compound, space group, case, method, remark, result
ordered PtSSe0.6Te0.4, P3m1, "Se_{Te}[0] center (site 2 of 2), supercell of 45 atoms", rev-vdW-DF2, -, mean density of states in a window of roughly ±0.4 eV centred on E_F 0.271 states/eV per atom
Mg2InBi, Pmmn, "(100) surface, 8.0 Å film", rev-vdW-DF2, "doubtful: the k-mesh, or the interpolation on it, may be too coarse", workfunction 3.79 eV
ZnIn2, Fm-3m, "Cd_{In} center, 1 out of 16", vdW-DF-cx, doubtful, mean density of states in a window of roughly ±0.4 eV centred on E_F 0.346 states/eV per atom
CsRbHg3Sn2S8, P1, -, HSE06 hybrid DFT, doubtful: it relaxed to a cell whose proportions differ from the given one's by over 8%, formation energy -0.62 eV/atom
ZrFeGa, P-62m, -, DFT (PBEsol), -, formation energy -0.44 eV/atom
NbRu2Al, Fm-3m, "Si substituting for Al, 1 in 8", PET-MAD-S 1.6 (machine-learned potential), -, ΔE_sub 0.58 eV
Na3Ba3As2Bi, -, "(10-10) thin film, thickness: approx. 7 Å, indexing: ordered cell, substitution: Ca for outermost Ba", DFT (PBEsol), -, ionization potential 3.01 eV
RuNi3Cu2, P3m1, -, PET-OMat-S (machine-learned potential), -, formation energy 0.10 eV/atom
RhAl6Ge2, P31m, -, optB88-vdW, -, mean density of states in a window of roughly ±0.4 eV centred on E_F 0.237 states/eV per atom
ScMoO2, R-3m, "(11-20) surface, 9.1 Å film", DFT (PBEsol), doubtful: the cell isn't fully relaxed, mean density of states in a window of roughly ±0.2 eV centred on E_F 0.573 states/eV per atom
Yb4As3, I-43d, -, MS0, -, mean density of states in a window of roughly ±0.4 eV centred on E_F 0.606 states/eV per atom
Ca3MgLa2Pt4, C222, -, vdW-DF-C09, -, mean density of states in a window of roughly ±0.4 eV centred on E_F 0.594 states/eV per atom